Computed values

one-shot HSE06 on r2SCAN+rVV10 orbitals and geometries run on I41/amd TiO2 (anatase) as a freestanding (112) slab 6 cation layers thick, with 1 adsorbed HF per face in a 29 Å² surface unit cell (remark: not checked against measurements) finished: surface energy (mean of both faces, relative to the crystal and free HF at 0 K) = 0.07 J/m2, energy change from the bare film (per HF taken up, negative if favorable) = -1.430 eV
r2SCAN on r2SCAN+rVV10 geometries run on substrate-free Hf0.5Zr0.5O2 film 6 cation layers thick, cut parallel to the (100) plane of the antipolar Pbca crystal, Miller indices referred to a 10.0 × 5.2 × 5.1 Å cell, alternating Hf and Zr planes, under +1.5% biaxial strain, clean surfaces (remark: not checked against measurements) finished: surface energy (mean of both faces, relative to the equally strained crystal) = 1.89 J/m2, energy relative to the bulk monoclinic (P21/c) phase without strain = 592.6 meV per cation, energy of the equally strained crystal that it was cut from relative to the bulk monoclinic (P21/c) phase without strain = 55.3 meV per cation, magnitude of the difference between its faces' vacuum levels = 0.00 eV
one-shot HSE06 on r2SCAN+rVV10 orbitals and geometries run on vacuum-separated ZrO2 (111) slab containing 5 cation planes and constructed from the cubic structure (space group Fm-3m), at -1.5% biaxial strain, bare, held to its symmetry (remark: not checked against measurements; keeps its phase only while its symmetry is held) finished: surface energy (mean of both faces, relative to the equally strained crystal) = 0.83 J/m2, energy relative to the bulk monoclinic (P21/c) phase without strain = 409.1 meV per cation
r2SCAN+rVV10 run on unsupported 16-cation-layer slab model of the rutile (P42/mnm) SnO2 (001) surface, unpassivated (remark: not checked against measurements) finished: surface energy (mean of both faces) = 2.35 J/m2, energy relative to the bulk rutile (P42/mnm) phase = 413.2 meV per cation, magnitude of the difference between its faces' vacuum levels = 0.00 eV
PBEsol on r2SCAN+rVV10 geometries run on a free-standing (-101) film of 8 cation layers cut from monoclinic (P21/c) HfO2, with 2 H2O taken up on each face per 35 Å² cell (remark: the same calculation in r2SCAN+rVV10 missed its lab check) finished: surface energy (mean of both faces, relative to the crystal and free H2O at 0 K) = 0.07 J/m2, energy change from the bare film (per H2O taken up, negative if favorable) = -1.541 eV
r2SCAN on r2SCAN+rVV10 geometries run on isolated slab of 8 cation layers cleaved from bulk Fm-3m fluorite CeO2 parallel to (110), with 4 adsorbed HF per face in a 42 Å² surface unit cell (remark: not checked against measurements) finished: surface energy (mean of both faces, relative to the crystal and free HF at 0 K) = -1.04 J/m2, energy relative to the bulk cubic (fluorite, Fm-3m) phase and free HF at 0 K = -337.8 meV per cation, energy change from the bare film (per HF taken up, negative if favorable) = -1.467 eV
LDA on r2SCAN+rVV10 geometries run on a free-standing (10-10) film of 5 cation layers cut from wurtzite (P63mc) GaN, bare (remark: not checked against measurements) finished: surface energy (mean of both faces) = 1.92 J/m2, energy relative to the bulk wurtzite (P63mc) phase = 395.0 meV per cation, magnitude of the difference between its faces' vacuum levels = 0.00 eV